Simulation summary

- (11-20) rhombohedral lithium niobate surface (R3c), 5.1 Å thick film: PBEsol EA 2.78 eV [measured: LiNbO3 (R3c): electron affinity 1.5 eV]
- AgHF₂ (silver bifluoride) (R-3m), (10-10) facet, 7.8 Å thick film: PBE+D4 computed smallest valence-to-conduction band gap at the same k-point 0.717 eV
- TiZrN₂I₂ (Pmm2), isolated sheet, 2L: PBE+D3(BJ) cleavage energy 0.31 J m-2
- WS₂ (tungsten disulfide) (P6₃/mmc), As_{S} defect, x_As = 25%: PBE+D3(BJ) lattice parameter a 3.116 Å, c-axis lattice parameter 12.61 Å, mean distance between the dopant and its 3 nearest neighbours 2.671 Å, change in cell volume per atom 1.483 %
- WNbSe₄ (C2/m), isolated sheet, 1 ML: LDA electron work function 5.66 eV
- GaScN₂ (R-3m), neutral Oᵢ defect, 28-atom supercell, elemental reference states: WC (remark: doubtful: it includes the strain energy of another functional's geometry) formation enthalpy 0.49 eV
- MoSeTe (P6₃mc): PET-OMat-S+D3(BJ) (machine-learned potential) minimum optical phonon frequency ω_min at the Γ point (imaginary modes negative) 28.06 cm⁻¹
- trigonal Te (P3121), Se substituting for Te, 1 in 27: PET-MAD-S 1.6 (machine-learned potential) (remark: doubtful: it includes the strain energy of another functional's geometry) ΔE_sub 0.08 eV